DFT results

## CdZnBe₂Se₄ (Pm, no. 6)
DFT-PBEsol results
E_f: -0.67 eV/atom

## Nb₂ZrTiSi₂ (I4mm, no. 107)
r2SCAN+SOC results
E_f: -0.69 eV/atom

## PdNi₂Ti₂ (C2/m, no. 12)
AM05 results
remark: doubtful: it includes the strain energy of another functional's geometry
E_f: -0.42 eV/atom

## NiV₃Hf₂ (R-3m, no. 166)
RPA@r2SCAN results
E_f: -0.17 eV/atom

## Al₂InSc₂N₅ (C2/m, no. 12)
PET-MAD-S 1.6 (machine-learned potential) results
E_f: -1.37 eV/atom

## LaS₂ (C2/m, no. 12)
PET-OMAD-S (machine-learned potential) results
E_f: -1.66 eV/atom
measured: LaS2 (phase not stated): formation enthalpy -156.7 kcal/mol (298 K)

## Hg₃ZnMg₂Se₃Te₃ (Cm, no. 8)
hybrid DFT (HSE06) results
E_f: -0.66 eV/atom

## NiCoSrBaO₆ (F-43m, no. 216)
DFT (r2SCAN) results
remark: doubtful
E_f: -1.81 eV/atom

## Au₄PdYb (F-43m, no. 216)
MACE-MPA-0 (machine-learned potential) results
E_f: -0.43 eV/atom

## SnGe3Si6 (R3m)
r2SCAN+SOC results
E_f: 0.07 eV/atom

## La₂N (P-3m1, no. 164)
hybrid DFT (HSE06) results
E_f: -0.90 eV/atom

## InTaTi₂ (P4/mmm, no. 123)
hybrid DFT (HSE06) results
remark: doubtful: it includes the strain energy of another functional's geometry
E_f: -0.16 eV/atom

## Cu₂PbSrAs₂ (P-3m1, no. 164)
DFT (LDA) results
E_f: -0.42 eV/atom

## Al₂SrTe₄ (I422, no. 97)
DFT (r2SCAN) results
E_f: -1.00 eV/atom

## PtPdNi2Si2 (P4mm)
OFR2 results
E_f: -0.65 eV/atom

## SrSiAs₂ (I-42d, no. 122)
hybrid DFT (HSE06) results
E_f: -0.71 eV/atom